Q: What does optB88-vdW on rev-vdW-DF2 geometries give for an ordered monolayer of the thiol C6H5F9S (R-SH → RS* + ½ H2, R = 1H,1H,2H,2H-perfluorohexyl) on clean Au(111) (2.75 molecules per nm², 1 per cell) (remark: not checked against measurements; without the metal adatoms that real thiolates bind; without the herringbone reconstruction)?
A: The reaction energy per molecule (from the uncoated surface and the gas, negative if favourable) is -1.22 eV.

Task: estimate the r²SCAN+rVV10 on rev-vdW-DF2 geometries result for an ordered monolayer of the sulfonic acid C8H18O3S (R-SO3H → RSO3* + H*, R = octyl, H* on a surface anion) on clean GaN(10-10) (3.04 molecules per nm², 1 per cell) (remark: not checked against measurements).
Answer: reaction energy per molecule (from the uncoated surface and the gas, negative if favourable) -4.71 eV

Task: estimate the optB88-vdW on rev-vdW-DF2 geometries result for an ordered monolayer of the amine C18H39N (R-NH2 → RNH2*, R = octadecyl) on clean AlN(10-10) (3.24 molecules per nm², 1 per cell) (remark: not checked against measurements; protons moved, so the layer isn't quite the equation's product).
Answer: reaction energy per molecule (from the uncoated surface and the gas, negative if favourable) -4.55 eV

Task: estimate the BEEF-vdW on rev-vdW-DF2 geometries result for an ordered monolayer of the thiol C6H6S (R-SH → RS* + H*, R = phenyl, H* on a surface anion) on bare wurtzite ZnO(10-10) (2.98 molecules per nm², 1 per cell) (remark: not checked against measurements).
Answer: reaction energy per molecule (from the uncoated surface and the gas, negative if favourable) -2.03 eV

Q: What does optB88-vdW on rev-vdW-DF2 geometries give for an ordered monolayer of the thiol C6H6S (R-SH → RS* + ½ H2, R = phenyl) on clean Ti(0001) (3.37 molecules per nm², 1 per cell) (remark: not checked against measurements; r2SCAN+rVV10's magnetism here may be an artefact; a ring has leant over, and binds through its carbons; without spin, though the layer may be magnetic)?
A: The reaction energy per molecule (from the uncoated surface and the gas, negative if favourable) is -3.66 eV.

Q: What does r²SCAN+rVV10 on rev-vdW-DF2 geometries give for an ordered monolayer of the alkyne C8H6 (R-C≡CH → RCC* + ½ H2, R = phenyl) on bare Ag(111) (4.63 molecules per nm², 2 per cell) (remark: not checked against measurements)?
A: The reaction energy per molecule (from the uncoated surface and the gas, negative if favourable) is -0.62 eV and the work function of the uncoated surface is 4.53 eV.

Q: What does r²SCAN+rVV10 on rev-vdW-DF2 geometries give for an ordered monolayer of the amine C12H27N (R-NH2 → RNH2*, R = dodecyl) on Al2O3(1-102) (α phase, clean surface) (4.11 molecules per nm², 1 per cell) (remark: not checked against measurements)?
A: The reaction energy per molecule (from the uncoated surface and the gas, negative if favourable) is -2.86 eV.

Q: What does optB88-vdW on rev-vdW-DF2 geometries give for an ordered monolayer of the carboxylic acid C7H6O2 (R-COOH → RCOO* + ½ H2, R = phenyl) on clean Re(0001) (3.81 molecules per nm², 2 per cell) (remark: not checked against measurements; a ring has leant over, and binds through its carbons)?
A: The reaction energy per molecule (from the uncoated surface and the gas, negative if favourable) is -1.97 eV.